Calculated properties

| Crystal | System | Method | Remark | Result |
|---|---|---|---|---|
| gas-phase reaction Ru(mmp)3 → Ru(mmp)2 + mmp | mmp: 1-methoxy-2-methyl-2-propoxo | ωB97M(2)//PBE0-D3(BJ) | not checked against measurements | bond dissociation enthalpy at 298 K 321.5 kJ/mol |
| InGaZnO4 in the amorphous state | O atom (bonded to 1 In, 2 Ga and 1 Zn at 1.88 to 2.19 Å), defect-free, quenched sample 6 | HSE06 on r²SCAN geometries | such values missed their lab check; a learned potential made the glass | quadrupole coupling C_Q of ¹⁷O -2.29 MHz |
| a-ZrO2/a-Al2O3 interface with a nearby oxygen vacancy | 0.1 Å into the amorphous Al2O3 from interface 1, at a site bonded to 1 Al + 2 Zr | TASK | one site in one model; one charge is only metastable; the glass itself may hold the carrier; the defect moves or rebonds away from this site; the same calculation in HSE06 missed its lab check | transition level above valence band of amorphous ZrO2 (+1/-1) 4.73 eV |
| clean W(110) surface | reaction HfCl4 → HfCl3* + Cl* at a full inhibitor layer of butylphosphonic acid (bound by BuPO3H2 → PC4H10O3* + ½ H2; 5.4 per nm²), less one molecule per cell,, 1.48 nm² cell, gas at 10 Pa | transition-state theory on optB88-vdW//r²SCAN+rVV10 | not checked against measurements; from a constrained structure, not a true saddle; the inhibitors move aside, over an unknown barrier; the product can fall back, so it assumes a further step that takes 1 s; the reference layer relaxed to a lower form; the top may be a constrained point on the way into the layer; with estimated vibrations | log10 of the net rate per site in s⁻¹, ignoring competing reactions (150 °C) -10.5; log10 of the net rate per site in s⁻¹, ignoring competing reactions (250 °C) -11.1; log10 of the net rate per site in s⁻¹, ignoring competing reactions (350 °C) -11.6 |
| a-In-Ga-Zn-O (In:Ga:Zn = 1:3:6) containing an O_i defect | at a site where it rests at charge 0 as a peroxide ion, with O bonded to Ga at 1.92 Å, Zn at 2.13 Å, Zn at 2.19 Å, and O bonded to Zn at 2.08 Å, Ga at 2.08 Å, Fermi level at the conduction band minimum, against ½O2 | r²SCAN | a learned potential made the glass; not checked against measurements, and a related check on crystals missed; one site in one model | formation energy (charge 0) 0.80 eV |
| AlN in the NaCl (B1) structure containing 12.5% scandium on the metal sites | stress-free, one quasi-random Al42Sc6N48 cell | HSE06 on r²SCAN+rVV10 geometries | this method missed its lab check | calculated band gap (counting any defect levels) 3.93 eV |
| amorphous SiO2 with 4.1 OH/nm² | reaction O-H* + Ru(tmm)(CO)3 → O-Ru(CO)3(tmm·H)* (Ru(tmm)(CO)3 = tricarbonyl(trimethylenemethane)ruthenium) at a full inhibitor layer of (dimethylamino)trimethylsilane (bound by SiMe3(NMe2) + H* → SiC3H9* + C2H7N; 2.8 per nm²), 1.45 nm² cell | r²SCAN+rVV10 | not checked against measurements; one patch of a glass that a learned potential made; the slab has a lower form | reaction energy (from the separated reactants to the adsorbed products) 1.49 eV |
| germanium-I | Y(Ge) center, in its lowest form at each charge | DD-r²SCAN | - | transition level above valence band (+1/-1) 0.05 eV; pressure coefficient of the transition level's height above the valence band (+1/-1) -9 meV/GPa; pressure coefficient of the transition level's depth below the conduction band (+1/-1) 58 meV/GPa |
| scission of IrF5* into IrF4* and F* on the (011) face of IrSi terminated by Si (axes b < a < c) | - | r²SCAN+rVV10//rev-vdW-DF2 | the same calculation in rev-vdW-DF2 missed its lab check | activation barrier from the adsorbed reactant 0.17 eV |
| Al2SiO5 on GaN(0001) | Al atom (bonded to 3 O at 1.70 to 1.84 Å and 1 N at 1.86 Å; 0.8 Å into the amorphous Al2SiO5 from the interface at the N face (000-1) of GaN) in a stack | HSE06 ΔSCF | atoms' shifts narrowly missed their lab check; one small model of the interface; the frozen core made Al's shifts 12% off in test molecules | core-level Al 2p binding-energy shift (relative to the mean line inside the amorphous Al2SiO5) -0.88 eV |
| F on O's site in amorphous In-Ga-Zn oxide (In:Ga:Zn = 10:1:1) | at an O site originally bonded to Zn at 1.97 Å, In at 2.13 Å, Ga at 2.15 Å, In at 2.21 Å, Fermi level at the conduction band minimum, against ½F2 and ½O2 | HSE | a learned potential made the glass; not checked against measurements; one site in one model | formation energy (charge +1) -1.66 eV |
| two-atom system of uncharged S and Ti in free space | lowest electronic state found, the interaction energy over the bare nuclei's repulsion | scalar-relativistic r²SCAN | not checked against measurements | screening function (0.15 Å apart) 0.356; screening function (0.2 Å apart) 0.272; screening function (0.25 Å apart) 0.218; screening function (0.3 Å apart) 0.176; screening function (0.35 Å apart) 0.140; screening function (0.4 Å apart) 0.113 |
| amorphous Si3N4 with 4.3 NH2 and 4.3 NH per 100 Å² of surface | reaction [C4H10N]H* + HfCp(NMe2)3 → [C4H10N]Hf(C5H5)(NMe2)2* + HNMe2 (HfCp(NMe2)3 = (cyclopentadienyl)tris(dimethylamido)hafnium) at a full inhibitor layer of butylamine (bound by BuNH2 → C4H11N*; 1.7 per nm²), 1.16 nm² cell, gas at 10 Pa | transition-state theory on rev-vdW-DF2//r²SCAN+rVV10 | not checked against measurements; a product has no bond to the surface, and might desorb; an unconfirmed saddle; its edge-sharing tetrahedra may be unusually reactive; one patch of a glass that a learned potential made; other bonds change too; the slab has a lower form; with estimated vibrations | log10 of the net rate per site in s⁻¹, ignoring competing reactions (150 °C) -4.2; log10 of the net rate per site in s⁻¹, ignoring competing reactions (250 °C) -4.1; log10 of the net rate per site in s⁻¹, ignoring competing reactions (350 °C) -4.0 |
| gaseous Ru(allyl)Br | name: (allyl)bromoruthenium | CCSD(T)//ωB97X-D3(BJ) | not checked against measurements; a ground state's spin is unsure | adiabatic ionization energy 7.91 eV |
| clean Co(0001) surface | reaction MoCl5 → MoCl5* (between the inhibitors) at a full inhibitor layer of acetylacetone (enol) (bound by Hacac → C5H7O2* + ½ H2; 2.7 per nm²), 1.47 nm² cell | r²SCAN+rVV10 | not checked against measurements; the inhibitors move aside, over an unknown barrier; the top may be a constrained point on the way into the layer | transition-state energy (relative to the separated reactants) -0.45 eV |
| clean NiSi(010) surface (indexed in Pnma with b as the shortest axis) | Cl atom (bonded to Al) of intact adsorbed AlCl3, coverage 0.89 per nm² | r²SCAN ΔSCF on r²SCAN+rVV10 geometries | its lab check passed, but had no case like this; the thin slab distorts; the surface is metastable, as it has a lower form; a charge-transfer final state, so the main line may lie higher | core-level Cl 2p3/2 binding energy (from the Fermi level, calibrated to one measured line) 198.92 eV |